{"compound": "bare Ru(0001)", "system": "reaction Ru(acac)2(CO)2 → Ru(acac)(CO)2* + acac* (Ru(acac)2(CO)2 = bis(acetylacetonato)dicarbonylruthenium), 1.57 nm² cell", "method": "r²SCAN+rVV10", "remark": "not checked against measurements", "E(adsorbed products) − E(separated reactants), with the surface annealed [eV]": -4.32}
{"compound": "splitting of CH3OH* into CH3* and OH* on the RuAl(100) surface with aluminum as the outermost layer", "method": "optB88-vdW//rev-vdW-DF2", "remark": "not checked against measurements", "reaction energy E_rxn, non-interacting separate adsorbates [eV]": -1.80}
{"compound": "cyclo[C(CCH)CCCHCH]* → CHCC(C)CHCHC* on Ir(211)", "method": "r²SCAN+rVV10//rev-vdW-DF2", "remark": "not checked against measurements", "reaction energy E_rxn, non-interacting separate adsorbates [eV]": -0.42}
{"compound": "bond scission of adsorbed CH2NH2 that gives CHNH2* and H* on tungsten (110)", "method": "r²SCAN+rVV10//rev-vdW-DF2", "remark": "not checked against measurements", "reaction energy E_rxn, non-interacting separate adsorbates [eV]": -0.55}
{"compound": "amorphous SiO2 with 4.1×10¹⁴ OH/cm²", "system": "reaction [C6H4N3]* + Ru(EtCp)2 → EtCp* + [C6H4N3]Ru(EtCp) (Ru(EtCp)2 = bis(ethylcyclopentadienyl)ruthenium) at a full inhibitor layer of benzotriazole (bound by benzotriazole + OH* → C6H4N3* + H2O; 2.1 per nm²), less one molecule per cell,, 1.45 nm² cell", "method": "optB88-vdW//r²SCAN+rVV10", "remark": "not checked against measurements; one patch of a glass that a learned potential made; the reference layer relaxed to a lower form; the slab has a lower form", "final-state energy with products adsorbed, relative to reactants at infinite separation [eV]": 1.33}
{"compound": "the reaction Rh(CH3C(O)CHC(CH2)O)(C2H4)2* → Rh(C2H4)2* + CH3C(O)CHC(CH2)O* on Rh(111)", "method": "optB88-vdW//rev-vdW-DF2", "remark": "this method puts whole depositions too far uphill", "reaction energy E_rxn, non-interacting separate adsorbates [eV]": 0.04}
{"compound": "otherwise adsorbate-free Si(001)-(2×1)", "system": "reaction SiHCl* → SiCl* + H* (decomposition of an adsorbed fragment; the group's H moves to a surface Si atom that is two bonds from its site) bridging the two atoms of one dimer (Si and Si), 2.36 nm² cell", "method": "rev-vdW-DF2//r²SCAN+rVV10", "remark": "not checked against measurements; the path was followed in a higher electronic state", "ΔE_rxn [eV]": -0.02}
{"compound": "amorphous Si4O5N2", "system": "reaction Si-O + HF → Si-F + H-O of one molecule with one Si-O bond, at one 1.61 Å bond picked as typical, with the attacked Si bonded to 2 O and 2 N, and the leaving O to 2 Si at an angle of 167° to the bond", "method": "r²SCAN on r²SCAN+rVV10 geometries", "remark": "the same calculation in r2SCAN+rVV10 missed its lab check on reaction energies; a learned potential made the glass", "energy of reaction from the separated gas molecule and glass, negative when energetically favored [eV]": 0.31}
{"compound": "iodine loss from adsorbed SiFI (SiFI* → SiF* + I*) on the Si/Ti-terminated C54-TiSi2(131) slab with bulk axes a < b < c", "method": "r²SCAN+rVV10//rev-vdW-DF2", "remark": "not checked against measurements", "reaction energy E_rxn, non-interacting separate adsorbates [eV]": -0.22}
{"compound": "elementary step WOCl4* + SiH3* → WOCl3* + SiH3Cl* on Si-terminated tetragonal WSi2(112)", "method": "rev-vdW-DF2", "remark": "this method puts whole depositions too far uphill; the surface itself rearranges", "reaction energy E_rxn, non-interacting separate adsorbates [eV]": 0.08}
{"compound": "the reaction SiClCH3* → CH3* + SiCl* on Co/Si-terminated CoSi(100)", "method": "rev-vdW-DF2", "remark": "not checked against measurements", "reaction energy E_rxn, non-interacting separate adsorbates [eV]": 0.31}
{"compound": "amorphous HfO2 with 6.7×10¹⁴ OH/cm²", "system": "reaction Ru(EtCp)2 → Ru(EtCp)* + EtCp* (Ru(EtCp)2 = bis(ethylcyclopentadienyl)ruthenium), 1.19 nm² cell", "method": "HSE06-D3(BJ)//r²SCAN+rVV10", "remark": "not checked against measurements; one patch of a glass that a learned potential made", "final-state energy with products adsorbed, relative to reactants at infinite separation [eV]": 1.43}